Compound  Symmetry  Case  Theory  Remark  Result
orthorhombic Ir4Mg2CdSi  Fmm2, orthorhombic  -  HSE12s  -  density of states within about 0.4 eV of the Fermi energy 0.240 states/eV per atom; mixing energy relative to Ir4Cd3Si and Ir4Mg3Si in the I4/mmm structure -31.49 meV per atom
tetragonal ZrTi4Fe5  P4/mmm, tetragonal  neutral Ti antisite on the Zr site (Ti_Zr), 40-atom cell  PBEsol  doubtful  density of states within about 0.4 eV of the Fermi energy 0.563 states/eV per atom
orthorhombic ruthenium diboride  -  -  LAK  doubtful: the average over energy may be far from the value at the Fermi level itself, and can even change the other way  density of states within about 0.4 eV of the Fermi energy 0.221 states/eV per atom
monoclinic GeSi3C  Cm, monoclinic  neutral C vacancy (V_C) (next to 1 Ge and 3 Si), 40-atom cell  GFN1-xTB (tight binding)  -  density of states within about 0.4 eV of the Fermi energy 0.255 states/eV per atom
cubic Rb2NaMgF6  Fm-3m, cubic  Li-on-Mg substitution (Li_Mg), 1 in 4  r2SCAN  -  density of states within about 0.4 eV of the Fermi energy 1.536 states/eV per atom
4H-metallic silver  P63/mmc, hexagonal  substitutional Ru impurity (Ru_Ag) (site 1 of 2), 1 in 36  PBEsol  -  density of states within about 0.4 eV of the Fermi energy 0.359 states/eV per atom; electron spin polarization in an energy window around EF -5.16 %
tetragonal ScHfN2  P4/mmm, tetragonal  Zr-on-Hf substitution (Zr_Hf), 1 in 8  PBEsol  -  density of states within about 0.4 eV of the Fermi energy 0.219 states/eV per atom
orthorhombic Sc2Pt5Ge  Pbam, orthorhombic  Au-on-Pt substitution (Au_Pt) (site 2 of 3), 5% Au  r2SCAN+D3(BJ)-ATM  -  density of states within about 0.4 eV of the Fermi energy 0.443 states/eV per atom